DFT results

We ran r²SCAN-D4//PBE0-D3(BJ) on the gas-phase reaction SiMe3(NEtMe) → SiMe3 + NEtMe (remark: not checked against measurements) and found that its enthalpy of bond dissociation at 298 K is 357.3 kJ/mol.
We ran hybrid DFT (HSE06) on polar orthorhombic (Pca21) HfO2 with Y on 6.25% of the cation sites and F on 3.12% of the anion sites (stress-free, one quasi-random Hf30Y2O62F2 cell, single domain, axis 1 the long one and 3 along the polarization as counted from fluorite) (remark: not checked against measurements) and found that its second-order elastic constant C11 is 363 GPa, its second-order elastic constant C22 is 408 GPa, its second-order elastic constant C33 is 402 GPa, its second-order elastic constant C23 is 131 GPa, its second-order elastic constant C13 is 103 GPa and its second-order elastic constant C12 is 139 GPa.
When the reaction Sc(Cp)* + H* → Sc* + CpH* on Al/Sc-terminated Al3Sc(111) is calculated with r²SCAN+rVV10//rev-vdW-DF2 (remark: the same calculation in rev-vdW-DF2 missed its lab check; the saddle is only one stage's, and another may be higher; DFT didn't follow the whole path), the activation barrier from reactants adsorbed at infinite separation is 3.11 eV.
When HN(CH3)2 adsorbate on Mo5Si3(110), Si-terminated is calculated with rev-vdW-DF2 (remark: this method missed its lab check on binding energies), the ΔG_ads (harmonic approximation, 200 °C, 10 Pa) is 0.23 eV, the ΔG_ads (harmonic approximation, 300 °C, 10 Pa) is 0.49 eV and the ΔG_ads (harmonic approximation, 400 °C, 10 Pa) is 0.75 eV.